{"compound": "VWS₄", "space_group": "P6̄m2, hexagonal", "system": "[11̄00] axis strained uniaxially by +1%", "method": "PBE", "magnetization M [μ_B/atom]": 0.13}
{"compound": "PbCaC₂O₆", "space_group": "R3̄, rhombohedral", "method": "MACE-MPA-0 (machine-learned potential)", "Hill shear modulus [GPa]": 23.54, "Hill Young's modulus EH [GPa]": 63.00, "C11 [GPa]": 131.4, "C12 [GPa]": 60.01, "C13 [GPa]": 51.64, "C33 [GPa]": 58.89}
{"compound": "FeMnOS", "space_group": "R3m, rhombohedral", "method": "PBEsol", "unit cell dimension a [Å]": 3.207, "c [Å]": 15.80, "volumetric mass density [g/cm3]": 5.621, "mean NN distance [Å]": 2.203}
{"compound": "Si₂CGe", "space_group": "Pm, monoclinic", "system": "[001] axis strained uniaxially by +2.4%", "method": "PBEsol", "density of electronic states g(E) within roughly 0.2 eV on either side of the Fermi level [states/eV per atom]": 0.134}
{"compound": "4H-SiC", "space_group": "P63mc", "system": "+1.6% biaxial strain in the (0001) plane", "expt.": "unstrained SiC (4H, P63mc): band gap 3.2 eV (indirect)", "method": "GW (G0W0 from PBE)", "theoretical band gap Eg [eV]": 2.99}
{"compound": "PbK₂GeO₄", "space_group": "C2, monoclinic", "method": "WC", "reciprocal of the direction-averaged inverse hole effective mass [m_0]": 3.970}
{"compound": "SnSSe", "space_group": "P6₃mc, hexagonal", "system": "-0.75% (0001) biaxial strain", "method": "PBE+D3", "energy relative to the unstrained structure [meV per atom]": 1.143, "mean in-plane stress (negative in compression) [GPa]": -0.983}
{"compound": "Mn3Ag2Cu5", "space_group": "P4/mmm", "system": "-0.8% biaxial strain in the (001) plane", "method": "PBEsol", "volume [Å3/atom]": 13.1}
{"compound": "ScGa2AlN4", "space_group": "P-42m", "system": "at 4 GPa", "method": "PBEsol", "volume strain εV [%]": -2.140}
{"compound": "HgCd₂MgS₄", "space_group": "P1, triclinic", "system": "ordered, space group P1, 56% unlike pairs", "method": "PBEsol", "theoretical band gap Eg [eV]": 1.06}
{"compound": "ordered PtIn₁.₂₅Ga₀.₇₅", "space_group": "P4̄3m, cubic", "method": "r2SCAN", "volume [Å3/atom]": 20.3}
{"compound": "2H-NbLiS₂", "system": "external pressure of 4 GPa", "method": "HSE06@PBE", "theoretical lowest direct bandgap [eV]": 2.052}
{"compound": "VTl₅O₄", "space_group": "Pmn2₁, orthorhombic", "method": "PBE+U", "theoretical k-mesh bandgap (can be wider than the actual bandgap, values under 0.1 eV given as 0) [eV]": 0.00}
{"compound": "cubic ScPb2TaO6", "space_group": "Fm-3m", "method": "PBEsol", "ΔHf [eV/atom]": -2.46}
{"compound": "ordered W₀.₅Mo₀.₅S₂", "system": "sheet", "method": "PBE", "CBM depth below vacuum [eV]": 4.12}
{"compound": "SnSi₄CGe₄", "space_group": "Cm, monoclinic", "system": "-0.8% (001) biaxial strain", "method": "r2SCAN", "distance from Sn to its farthest first-shell neighbor [Å]": 2.234, "out-of-plane strain ε⊥ for the (001) orientation [%]": 0.479}
{"compound": "MoZrTi₂Si₄", "space_group": "Pm, monoclinic", "system": "[001] axis strained uniaxially by -1%", "method": "PW91", "density of electronic states g(E) within roughly 0.2 eV on either side of the Fermi level [states/eV per atom]": 0.573}
{"compound": "pyrite iridium oxide", "expt.": "IrO2 (P42/mnm): density 11.7 g/cm³", "method": "PBEsol", "unit cell dimension a [Å]": 4.863, "volumetric mass density [g/cm3]": 12.95, "mean NN distance [Å]": 1.990, "min. Ir–1NN distance [Å]": 1.990, "distance from Ir to its farthest first-shell neighbor [Å]": 1.990}
{"compound": "Ni₂Pd₃VSiGe₂", "space_group": "Pm, monoclinic", "system": "+2.4% (001) biaxial strain", "method": "PBEsol", "magnetization M [μ_B/atom]": 0.14}
{"compound": "LuAP", "space_group": "Cm, monoclinic", "method": "PBE0@PBE", "theoretical lowest direct bandgap [eV]": 6.422}
{"compound": "Al₂NP", "space_group": "P3m1, trigonal", "method": "LDA", "remark": "doubtful: it includes the strain energy of another functional's geometry", "ΔHf [eV/atom]": -0.56}
{"compound": "ordered ZnSe₀.₈Te₀.₂", "space_group": "I4̄m2, tetragonal", "system": "-1% (100) biaxial strain", "method": "Stillinger-Weber (force field)", "energy relative to the unstrained structure [meV per atom]": 1.929, "mean in-plane stress (negative in compression) [GPa]": -1.314}
{"compound": "PbSnSi₆", "space_group": "R3m, rhombohedral", "method": "r2SCAN", "volume [Å3/atom]": 23.8}
{"compound": "BaTa3O6", "space_group": "R3m", "method": "PBEsol", "ΔHf [eV/atom]": -2.27}